[r2SCAN + spin-orbit coupling] CuInZrSe2S (Cmcm), electrons (remark: The undoped crystal's own electrons and holes change the coefficient by 10 μV/K or more up to 10¹⁹ per cm³ at 600 K and up to 10¹⁹ at 900 K, and the second set's often at heavier doping and lower temperature too. Those values hang on the gap, and on giving electrons and holes the same relaxation time. r2SCAN usually makes a gap too narrow. HSE06 gives these bands a gap of 0.79 eV): Seebeck coefficient at 600 K (doping 1e+18 per cm³) = -241 μV/K, Seebeck coefficient at 600 K (doping 1e+19 per cm³) = -439 μV/K, Seebeck coefficient at 600 K (doping 1e+20 per cm³) = -260 μV/K, Seebeck coefficient at 600 K (doping 1e+21 per cm³) = -78 μV/K
[HSE06 + spin-orbit coupling] antiperovskite Ba3SnO, conduction electrons: Seebeck coefficient at 600 K (doping 1e+18 per cm³) = 16 μV/K, Seebeck coefficient at 600 K (doping 1e+19 per cm³) = -21 μV/K, Seebeck coefficient at 600 K (doping 1e+20 per cm³) = -104 μV/K, Seebeck coefficient at 600 K (doping 1e+21 per cm³) = -67 μV/K